| crystal | case | functional | remark | 0 K thermochemical threshold energy [eV] |
|---|---|---|---|---|
| the gas-phase dissociative ionization e⁻ + W(CO)2(NO) → W(CO)(NO) + CO⁺ + 2 e⁻ | - | r²SCAN-D4//ωB97X-D3(BJ) | not checked against measurements | 16.13 |
| the gas-phase dissociative ionization e⁻ + Se(OH)(OEt) → Se(OEt) + OH⁺ + 2 e⁻ | - | ωB97M-V//ωB97X-D3(BJ) | not checked against measurements | 15.82 |
| gas-phase ion-pair formation e⁻ + Te(SiMe3)F → Te(SiMe3)⁺ + F⁻ + e⁻ | - | PBE0-D3(BJ)//ωB97X-D3(BJ) | not checked against measurements | 7.98 |
| gas-phase dissociative ionization e⁻ + TiF4(NHMe2) → TiF4⁺ + HNMe2 + 2 e⁻ | - | PBE0-D3(BJ)//ωB97X-D3(BJ) | not checked against measurements | 15.22 |
| the gas-phase ion-pair formation e⁻ + AuMe → Au⁻ + CH3⁺ + e⁻ | - | CCSD(T)//ωB97X-D3(BJ) | not checked against measurements | 10.20 |
| dissociative electron attachment to gas-phase AsF yielding F⁻ and As | - | CCSD(T)//ωB97X-D3(BJ) | not checked against measurements | 0.76 |
| gas-phase dissociative electron attachment e⁻ + iPr-amd → (CH3)2CHNCNCH(CH3)2 + CH3⁻ | parent molecule: the neutral radical of the N,N'-diisopropylacetamidinato ligand | PBE0-D3(BJ)//ωB97X-D3(BJ) | not checked against measurements | 1.19 |
| the gas-phase dissociative ionization e⁻ + EtPO3H2 → CH3CH2P(O)OH⁺ + OH + 2 e⁻ | parent molecule: ethylphosphonic acid | PBE0-D3(BJ)//ωB97X-D3(BJ) | not checked against measurements | 12.34 |